DFT results

DFT (r2SCAN) run on LaYPt (P4/nmm) finished: hyperbolic bandwidth = 0.00 eV, average interband contribution to Im(ε) in the 800–2500 nm range = 17
DFT (r2SCAN) run on Ag5Zn4Sn (P4/mmm) finished: hyperbolic bandwidth = 0.00 eV, average interband contribution to Im(ε) in the 800–2500 nm range = 49
DFT (r2SCAN) run on Ca2Cu3Al2 (C2/m) finished: hyperbolic bandwidth = 0.00 eV, average interband contribution to Im(ε) in the 800–2500 nm range = 29
r²SCAN+rVV10 run on La4SiAsTe2 (P2/m) finished: hyperbolic bandwidth = 0.00 eV, average interband contribution to Im(ε) in the 800–2500 nm range = 3.2